Zn₂Ir₇La₃ in R3̄m
functional: r2SCAN
width of hyperbolic range: 0.00 eV
mean interband ε2 from 800 to 2500 nm: 59

ZnRh₆Mg₅ in Immm
functional: r2SCAN
width of hyperbolic range: 0.00 eV
mean interband ε2 from 800 to 2500 nm: 18

ordered AuIn₁.₅Ga₄.₅ in Immm
functional: r2SCAN
width of hyperbolic range: 0.00 eV
mean interband ε2 from 800 to 2500 nm: 99

GaIn₂Y in P4/mmm
functional: r2SCAN
width of hyperbolic range: 0.00 eV
mean interband ε2 from 800 to 2500 nm: 33

Y3ScAl4 in P4/mmm
functional: r2SCAN
width of hyperbolic range: 0.00 eV
mean interband ε2 from 800 to 2500 nm: 24

GaPdNi₃La in P2/m
functional: r2SCAN
width of hyperbolic range: 0.00 eV
mean interband ε2 from 800 to 2500 nm: 48

ZnRuNiSc in Pmmm
functional: r2SCAN
width of hyperbolic range: 0.00 eV
mean interband ε2 from 800 to 2500 nm: 27

InZn₂Ag in Cm
functional: r2SCAN
width of hyperbolic range: 0.00 eV
mean interband ε2 from 800 to 2500 nm: 39

IrMg₂ in I4/mcm
functional: r2SCAN
width of hyperbolic range: 0.00 eV
mean interband ε2 from 800 to 2500 nm: 12

Sc2AgAl9 in P4/mmm
functional: r2SCAN
width of hyperbolic range: 0.00 eV
mean interband ε2 from 800 to 2500 nm: 50

IrNi₄Ca in Cmmm
functional: r2SCAN
width of hyperbolic range: 0.00 eV
mean interband ε2 from 800 to 2500 nm: 47

Cu6ZnIn in Pmm2
functional: r2SCAN
width of hyperbolic range: 0.00 eV
mean interband ε2 from 800 to 2500 nm: 20

Sr2ScAu3Sn4 in P-4m2
functional: r2SCAN
width of hyperbolic range: 0.00 eV
mean interband ε2 from 800 to 2500 nm: 23

AlCuSc in P6̄2m
functional: r2SCAN
width of hyperbolic range: 0.11 eV
mean interband ε2 from 800 to 2500 nm: 39

Ni₈ScLa₃ in R3m
functional: r2SCAN
width of hyperbolic range: 0.00 eV
mean interband ε2 from 800 to 2500 nm: 54

CuPt₂Mg₃ in Cmmm
functional: r2SCAN
width of hyperbolic range: 0.00 eV
mean interband ε2 from 800 to 2500 nm: 41

Bi₄AuPt₃Sr₂ in P4̄m2
functional: r2SCAN+rVV10
width of hyperbolic range: 0.00 eV
mean interband ε2 from 800 to 2500 nm: 33

GaZnAg₆Sr₂ in C2/m
functional: r2SCAN
width of hyperbolic range: 0.00 eV
mean interband ε2 from 800 to 2500 nm: 41

GaIn₂Mg₈ in Immm
functional: r2SCAN
width of hyperbolic range: 0.00 eV
mean interband ε2 from 800 to 2500 nm: 49

Zn₃ScY in C2/m
functional: r2SCAN
width of hyperbolic range: 0.00 eV
mean interband ε2 from 800 to 2500 nm: 48

BiCa₄AsN in I4mm
functional: r2SCAN+rVV10
width of hyperbolic range: 0.05 eV
mean interband ε2 from 800 to 2500 nm: 10

PtCaN in P4₂/mmc
functional: r2SCAN
width of hyperbolic range: 1.43 eV
mean interband ε2 from 800 to 2500 nm: 12

Pt₂RhYGe₂ in P3̄m1
functional: r2SCAN
width of hyperbolic range: 0.00 eV
mean interband ε2 from 800 to 2500 nm: 27

Zn₅Ag₂Pd in I4/mmm
functional: r2SCAN
width of hyperbolic range: 0.00 eV
mean interband ε2 from 800 to 2500 nm: 22